Formula & Space group & Case & Functional & Remark & Defect formation energy [eV] \\
\hline
NbMo$_{3}$C$_{2}$N$_{2}$ & #187 & neutral N vacancy (V$_{N}$), vs. pure elements, 32 atoms/cell & HSE06 hybrid DFT & doubtful: it includes the strain energy of another functional's geometry & 3.03 \\
Mg$_{3}$Hf$_{2}$TiN$_{6}$ & #12 & neutral Mg on the Hf site (Mg$_{Hf}$), vs. pure elements, 36 atoms/cell & r2SCAN+rVV10+SOC & doubtful: it includes the strain energy of another functional's geometry & 5.19 \\
CsMg$_{4}$PAs$_{2}$ & #123 & neutral P self-interstitial (P$_{i}$), vs. pure elements, 32 atoms/cell & DFT-LDA & doubtful: it includes the strain energy of another functional's geometry & 1.55 \\
SrAg$_{2}$GaSn & #44 & neutral Ga self-interstitial (Ga$_{i}$), vs. pure elements, 25 atoms/cell & SevenNet-0 (machine-learned potential) & - & 0.99 \\